DFT results

BiSb3TeS5 in Pm by MACE-MPA-0 (machine-learned potential) -> energy of mixing from BiSb3S6 and BiSb3Te6 in the P21/m structure 18.99 meV/atom